Simulation summary

At the r2SCAN with core polarisation level, NV⁻ in diamond at (−1.8, −1.8, −1.8)% strain, 3.55% ¹³C shows a contact coupling a of ¹³C at C1 of 156 MHz.

According to VASP (PBE) and PyCCE, the singly negative NV centre in zinc-blende SiC with back-site tin and a nuclear spin bath of 1.9% ¹³C and 2.7% ²⁹Si has a contact coupling a of ¹³C at C1 of 60.1 MHz, a nuclear memories per centre of 0.397, a Ramsey time T2* of 2.22 µs and a Hahn-echo time T2 of 1.57 ms.

At the VASP (PBE) and PyCCE level, VV⁰ in 3C-SiC with side C at (−1, −1, 0)% strain, 2.2% ¹³C and 0.8% ²⁹Si shows a contact coupling a of ¹³C at C1 of 47.5 MHz, a nuclear memories per centre of 0.353 and a Ramsey time T2* of 2.59 µs.